Simulation summary

Crystal; Space group; Case; Method; Remark; Result
orthorhombic Gd1 Pt2 Si1; Pnma, orthorhombic; -; r2SCAN; -; EFG asymmetry parameter η at the Si site 0.41
monoclinic Na2 O6 Os1 Rb2; C2/m, monoclinic; -; r2SCAN; -; "main component Vzz of the EFG tensor at Os 3.75 ×10²¹ V/m²; EFG asymmetry parameter η at the Os site 0.38; size of the Os NMR quadrupolar coupling CQ 77.9 MHz; highest nuclear quadrupole resonance frequency of osmium 39.9 MHz"
TlHgGaF6; P312; -; r2SCAN; -; "main component Vzz of the EFG tensor at Hg 15.5 ×10²¹ V/m²; EFG asymmetry parameter η at the Hg site 0.00; size of the Hg NMR quadrupolar coupling CQ 145 MHz; highest nuclear quadrupole resonance frequency of mercury 72.5 MHz"
monoclinic Fe2 Ni3 Rh4; C2/m, monoclinic; -; r²SCAN+SOC; -; "mL(Fe) with the spin axis along [1 0 −0.70] 0.065 μ_B; mL(Fe) with the spin axis along [0.44 0 1] 0.061 μ_B"
2H-MoS2; -; Ta–H defect pair (Ta_Mo–H_i); HSE06; at or just beyond a band edge in HSE06; "(0/−1) level relative to the valence band maximum 1.37 eV; (0/−1) level's depth below the conduction band minimum -0.05 eV"
monoclinic ordered Mg0.5Cd0.5S; Cm, monoclinic; -; r2SCAN; -; "√⟨u_a²⟩ of S at 298 K 0.112 Å; root-mean-square displacement of sulfur atoms along b at 298 K 0.113 Å; rms displacement of S along c at 298 K 0.114 Å"
rhombohedral Bi2Te3 (0001)/hexagonal ZnS (0001)A [4H polytype]; -; -; r²SCAN+rVV10 with HSE06 band edges; -; "VBO (Bi2Te3 − ZnS) 1.50 eV; CBO (Bi2Te3 − ZnS) -1.86 eV"
tetragonal Ce1 Ni2 Sn2; I4/mmm, tetragonal; -; r2SCAN; -; "lowest plasmon frequency 13.18 eV; width of the energy range where the principal components of Re ε differ in sign 0.00 eV"
cubic Ca3 Mg1 Zn1; Pm-3m, cubic; -; r2SCAN; -; "size of the Zn NMR quadrupolar coupling CQ 6.54 MHz; highest nuclear quadrupole resonance frequency of zinc 1.96 MHz"
hexagonal Ce1 Pd1 Tl1; P-62m, hexagonal; -; r2SCAN; -; "main component Vzz of the EFG tensor at Tl -15.0 ×10²¹ V/m²; EFG asymmetry parameter η at the Tl site 0.22"
Ag4SiO4; P42/n; As on Si's site, in equilibrium with the phases into which the crystal would decompose; r²SCAN with HSE06 band edges; -; E_f(q = +1, EF = E_VBM) -0.31 eV
triclinic O9 Y1 Zr4; P1, triclinic; -; r2SCAN; -; "rms vibrational amplitude of yttrium along a single axis at T = 0 K 0.034 Å; rms vibrational amplitude of zirconium along a single axis at T = 0 K 0.033 Å; rms vibrational amplitude of oxygen along a single axis at T = 0 K 0.054 Å"
LiSeBr4; P-1; -; r²SCAN+rVV10 shifted to the HSE06 gap; -; direct absorption coefficient at 589 nm 7.6 per μm
monoclinic Pt6 Rh1 Ta2; C2/m, monoclinic; -; r2SCAN; -; EFG asymmetry parameter η at the Ta site 0.97
orthorhombic As2 O6 S1; P2_12_12, orthorhombic; negative charge carriers (e⁻); r²SCAN+SOC; -; (PF/τ)_max (300 K) 14 ×10¹⁰ W/(m K² s)
monoclinic Ba3 Li1 O6 Tc1; C2/c, monoclinic; -; r²SCAN shifted to the HSE06 gap; -; direct absorption coefficient at 589 nm 10 per μm
Fm-3m Ca(110) on Pm-3m CsPbF3(110); -; -; r²SCAN+rVV10 with HSE06 band edges; this method failed a lab check: a barrier's change between two metals on one substrate; electron Schottky barrier 0.48 eV
orthorhombic Ba2 Bi1 Co1 O5; Cmc2_1, orthorhombic; -; r2SCAN; -; "TCW -342 K; magnon energy bandwidth 48 meV; largest spin-wave velocity 26 km/s; lowest spin-wave speed c_min 0.53 km/s"
zinc-blende AlAs; F-43m; interstitial Al; r²SCAN with HSE06 band edges; -; "zero-phonon line (ZPL) for electron capture at q = +3 1.21 eV; lattice reorganization energy λ (e⁻ capture, initial q = +3) 0.12 eV; average vibrational quantum for electron capture by a centre of charge +3 35 meV; emission peak energy for radiative electron capture in charge state +3 1.09 eV; PL FWHM (300 K, electron capture, initial charge +3) 0.20 eV"
monoclinic ordered Ba2.5Sr2.5In; C2/m, monoclinic; -; r2SCAN; -; "main component Vzz of the EFG tensor at In 10.3 ×10²¹ V/m²; EFG asymmetry parameter η at the In site 0.04; size of the In NMR quadrupolar coupling CQ 192 MHz; highest nuclear quadrupole resonance frequency of indium 32.0 MHz"
monoclinic Ba1 Ca1 O3 Pd1; C2/m, monoclinic; -; r2SCAN; -; "Fröhlich coupling constant α for holes 4.72; binding energy E_pol of a hole polaron 238 meV"
rhombohedral Cl8 Li1 V3; R-3m, rhombohedral; -; HSE06; -; largest sphere-integrated V moment magnitude 2.56 μ_B
VCrP2; P-3m1; -; r²SCAN+SOC; -; "magnetic anisotropy constant K 0.11 MJ/m³; E_MCA 0.019 meV per magnetic atom"
ε-Ag2V4O11; C2/m; Mo on V's site, site 4i at 0.15 0 0.15, in equilibrium with the phases into which the crystal would decompose; r²SCAN with HSE06 band edges; further charges may be stable; defect formation energy at mid-gap -0.65 eV
rhombohedral Ba3 Ir1 O9 Ru2; R-3m, rhombohedral; -; r2SCAN; -; "main component Vzz of the EFG tensor at Ir 20.4 ×10²¹ V/m²; EFG asymmetry parameter η at the Ir site 0.00"
trigonal Cl6 Cr1 Hg1 Sb1; P312, trigonal; -; r²SCAN+SOC; -; "mL(Cr) with the spin axis along [1 0 0.70] -0.017 μ_B; mL(Cr) with the spin axis along [1 0 −0.87] -0.017 μ_B"
orthorhombic I3 La1; Cmcm, orthorhombic; -; r²SCAN+SOC; -; Seebeck coefficient at zero doping and T = 900 K 751 μV/K
monoclinic B2 Mg1 O5 Sr1; P2_1/c, monoclinic; antisite Mg on the Sr sublattice (Mg_Sr), optimal growth conditions for forming the defect; r²SCAN with HSE06 band edges; -; "E_f(q = +2, EF = E_VBM) 0.94 eV; E_f(q = +1, EF = E_VBM) -0.03 eV"
tetragonal As2 Be1 Ge1; I-42d, tetragonal; -; r2SCAN; -; "rms vibrational amplitude of beryllium along a single axis at T = 298 K 0.091 Å; rms vibrational amplitude of germanium along a single axis at T = 298 K 0.078 Å; rms vibrational amplitude of arsenic along a single axis at T = 298 K 0.077 Å"
tetragonal Hf1 Si1 Te1; P4/nmm, tetragonal; -; HSE06+SOC; -; Seebeck coefficient at zero doping and T = 300 K -1 μV/K
hexagonal Al3 Au1 Hf3 Ni1 Pd1; P-6, hexagonal; -; r2SCAN; -; EFG asymmetry parameter η at the Hf site 0.83
monoclinic Bi6 Co1 O16 S2; C2, monoclinic; -; r²SCAN+U; -; "rms vibrational amplitude of bismuth along a single axis at T = 298 K 0.091 Å; rms vibrational amplitude of cobalt along a single axis at T = 298 K 0.113 Å; rms vibrational amplitude of sulfur along a single axis at T = 298 K 0.104 Å; rms vibrational amplitude of oxygen along a single axis at T = 298 K 0.134 Å"